Simulation summary

CsCrF4 in C2/c was studied in r²SCAN+U+rVV10, where its energy of formation equals -3.1 eV per atom.
Within G0W0 from r²SCAN, BaSb2O6 in P-31m (start: r²SCAN) is found to have a least direct gap by G0W0 from r2SCAN of 5.74 eV and an excess of the least direct gap over the band gap by G0W0 from r2SCAN of 0.14 eV.
CsK2RhF6 in F-43m was studied in r²SCAN, where its density equals 3.96 g/cm³, its energy above competing phases equals 21 meV/atom and its cohesive energy equals 3.93 eV/atom.
Within r²SCAN, BaRh2Si2 in I4/mmm is found to have a net moment of 0.0 μB per atom.
Within r²SCAN, LuAgSe2 in R-3m is found to have a density of 6.31 g/cm³ and a cohesive energy of 4.35 eV/atom. Experimentally, LuAgSe2 (orthorhombic, AgErSe2 type, P212121) has a density of 7.64 g/cm³ (X-ray density).
Ta4Re2AlGe in P4/mmm (without spin polarization) was studied in r²SCAN, where its energy of formation equals 0.0 eV per atom.
Ba2TaMoO6 in Fm-3m was studied in r²SCANh, where its energy of formation equals -3.0 eV per atom.
perovskite NaVF3 was studied in r²SCAN+U+rVV10, where its density equals 3.63 g/cm³ and its energy above competing phases equals -12 meV/atom.
CsLa2CuSe4 in Cmcm was studied in GGA-PBE, where its theoretical least direct gap equals 1.10 eV.
TlUO3Cl in P21/m was studied in r²SCAN, where its energy of formation equals -2.5 eV per atom.
Within r²SCAN+U, Sr3Bi2Co2O9 in C2 is found to have an energy of formation of -2.0 eV per atom.
Within r²SCAN+U+rVV10, NiVOF5 in Pc is found to have a volume of 12 Å³ per atom.
Within r²SCAN+rVV10, beta-ZnP2 is found to have an energy of formation of -0.3 eV per atom. As measured, ZnP2 (phase not stated) has a formation enthalpy of -101.7 kJ/mol (298 K).
NaCl3 in Pa-3 was studied in HSE, where its theoretical least direct gap equals 4.09 eV.
PbBi2O4Br2 in Cmce was studied in r²SCAN+rVV10, where its energy of formation equals -1.0 eV per atom.
Within r²SCAN+rVV10, TlBiSeI2 in P21/m is found to have an energy of formation of -0.6 eV per atom.
LiTaF6 in R-3 was studied in r²SCAN0, where its volume equals 13 Å³ per atom.
Ca2H(BH4)3 in C2 was studied in r²SCAN, where its density equals 1.21 g/cm³, its energy above competing phases equals 40 meV/atom and its cohesive energy equals 3.34 eV/atom.
LiCoNiSn in F-43m was studied in r²SCAN, where its energy of formation equals -0.1 eV per atom.
Within r²SCAN, MoFeGa6 in P41212 is found to have a density of 6.67 g/cm³, an energy above competing phases of 99 meV/atom and a cohesive energy of 3.47 eV/atom.
Sc2WOs3 in P63/mmc was studied in r²SCAN, where its energy of formation equals -0.4 eV per atom.
Within DD-r²SCANH with spin-orbit coupling, BaPtF4 in I4/mcm is found to have an excess of the least direct gap over the band gap by DD-r2SCANH of 0.00 eV.
Within r²SCANh, YSeF in Cmcm is found to have a theoretical least direct gap of 3.86 eV, a density of 4.73 g/cm³ and an energy above competing phases of 12 meV/atom.
Within HSE, Ra2Sr(O2)3 in Immm is found to have a net moment of 0.0 μB per atom.